DFT results

We ran GGA-PBEsol on an isolated Cu adatom on Au(111) under 1.5% biaxial tensile strain (remark: not checked against measurements) and found that its lowest hopping diffusion barrier is 0.131 eV and its exchange diffusion barrier with a surface atom is 0.831 eV.